First-principles data

According to DD-PBE0 on HSE06 geometries, Ru on Hf's site in monoclinic HfO2 (P21/c) (charge +2, spin 1, about C1 symmetry, nucleus: O with 1 Ru at 2.11 Å, 3 Hf at 2.21 to 2.29 Å and 2 O at 2.38 to 2.39 Å, 2.11 Å from the atom with the most spin) has an isotropic ¹⁷O hyperfine coupling a of 2.62 MHz, an axial ¹⁷O hyperfine coupling b (A∥ = a + 2b) of 5.21 MHz, a quadrupole coupling eQVzz/h of ¹⁷O of -7.24 MHz and a net spin on the atom (in its Voronoi cell) of -0.039 electrons. According to DD-PBE0 on HSE06 geometries, a Ga dopant on a Ti site (Ga_Ti) in rutile titania (charge 0, spin 1/2, about C1 symmetry, nucleus: O with 3 Ti at 1.92 to 2.01 Å, 2.74 Å from the atom with the most spin, mean of 2 alike) has an isotropic ¹⁷O hyperfine coupling a of -2.83 MHz, an axial ¹⁷O hyperfine coupling b (A∥ = a + 2b) of -4.35 MHz, a quadrupole coupling eQVzz/h of ¹⁷O of 1.44 MHz and a net spin on the atom (in its Voronoi cell) of 0.024 electrons.